When tetragonal (P42/nmc) HfO2 with Mg on 6.25% of the cation sites and compensating vacancies on 3.12% of the O sites (clamped to the polar phase's (001) plane at -2% biaxial strain, in its own lowest orientation, one quasi-random Hf30Mg2O62 cell) is calculated with r2SCAN+rVV10 (remark: the tetragonal cell is distorted, and is tetragonal only on average), the mean BEC of Mg is 2.24 e, the mean BEC of Hf is 5.16 e and the mean BEC of O is -2.57 e. When the reaction Ru(dmbd)(CO)3(g) + 12 H2O(g) → Ru(s) + 6 CO2(g) + 3 CO(g) + 17 H2(g) (dmbd: 2,3-dimethylbutadiene) is calculated with r2SCAN+rVV10//rev-vdW-DF2 (remark: this method missed its lab check, putting depositions too far uphill), the ΔE<sub>elec</sub> of reaction is 10.51 eV, the ΔG at 200 °C with each gas at 1 bar is 0.26 eV, the ΔG at 300 °C with each gas at 1 bar is -1.22 eV and the ΔG at 400 °C with each gas at 1 bar is -2.73 eV. We ran r2SCAN on cubic SrTiO<sub>3</sub> (Pm-3m) with a 6.25% Sb fraction on the Ti sublattice (1.0×10²¹ cm⁻³) (periodic array of neutral dopants, at the undoped r2SCAN lattice, no spin-orbit coupling) (remark: not checked against measurements; forms that distort the whole host were lower) and found that its v<sub>doped</sub>/v<sub>undoped</sub> (band velocity at the Fermi surface, supercell folding corrected) is 0.95, its retained spectral weight (unfolded band, Fermi surface) is 87 %, its Sb character of the band at the Fermi surface is 0.2 % and its projected weight of the undoped band on the atom to be replaced, at the Fermi surface is 6.1 %. We ran r2SCAN on HSE06 geometries on antisite boron on the nitrogen sublattice in h-boron nitride (P6<sub>3</sub>/mmc) (at the measured lattice, charge +1, spin 1/2, about C1 symmetry, nucleus: N with 3 B at 1.44 to 1.47 Å, 2.56 Å from the atom with the most spin) (remark: the state is in doubt) and found that its quadrupolar coupling constant C<sub>Q</sub> for nitrogen-14 is -0.29 MHz and its local spin population from Voronoi analysis is 0.058 electrons. When indium at the gallium position next to boron at the gallium position in wurtzite gallium(III) nitride (charge +1, spin 1/2, about C1 symmetry, nucleus: Ga with 4 N at 1.93 to 1.95 Å, 1.93 Å from the atom with the most spin, the higher in isotropic coupling's size of 2 such) is calculated with DD-PBE0 on HSE06 geometries (remark: the isotropic part lacks core polarization), the A<sub>iso</sub>(⁶⁹Ga) is -94.9 MHz and the axial hyperfine coupling constant b of ⁶⁹Ga (with A∥ = a + 2b) is -0.82 MHz. When an ordered monolayer of the alcohol C18H38O (R-OH → RO* + ½ H2, R = octadecyl) on pristine (111) facet of Al is calculated with BEEF-vdW on rev-vdW-DF2 geometries (remark: not checked against measurements; a thicker slab binds a little more weakly; a small difference, which magnifies errors), the differential reaction energy per molecule from 3.63 to 4.15 molecules/nm² (negative = favorable) is -2.1 eV and the differential reaction energy per molecule from 4.15 to 4.84 molecules/nm² (negative = favorable) is 0.3 eV. We ran HSE06 on interstitial hydrogen near the interface between Si<sub>3</sub>N<sub>4</sub> and Si(001) (1.5 Å into the amorphous Si3N4 from interface 2, bonded to 1 N at charge +1, bonded to 1 Si at charge -1) (remark: one site in one model) and found that its net spin moment, q = +1 is 0.00 Bohr magnetons, its nearest-neighbour distance of the H atom (H–N), q = +1 is 1.012 angstrom and its q<sub>IAO</sub>(H), charge state +1 is 0.32 e. When the reaction N-H* + N-ZnEt* → (N)2Zn* + C2H6 (later ligand exchange; following N-H* + ZnEt2 → N-ZnEt* + C2H6; the grafted Zn is bonded to one N and one NH2 of the surface) on β-Si3N4(0001) with 6.0 NH2 and 6.0 NH per nm² (1.50 nm² cell) is calculated with rev-vdW-DF2//r2SCAN+rVV10 (remark: not checked against measurements; may be largely strain), the ΔE<sub>rxn</sub> (to separated products) is 0.57 eV, the reaction energy to the adsorbed products, before desorption is 0.42 eV and the desorption energy of the gas-phase product is 0.16 eV.